Calculated properties

## alpha-quartz SiO₂
MACE-MPA-0 (machine-learned potential) results
energy difference ΔE vs. the rutile-type polymorph: -196.9 meV atom⁻¹

## gamma-MgH₂, relaxed from Pca21
vdW-DF results
energy difference ΔE vs. the rutile-type polymorph: 4.07 meV atom⁻¹

## α-quartz GeO₂
LDA (VWN) results
remark: doubtful: it includes the strain energy of another functional's geometry
energy difference ΔE vs. the rutile-type polymorph: 144.4 meV atom⁻¹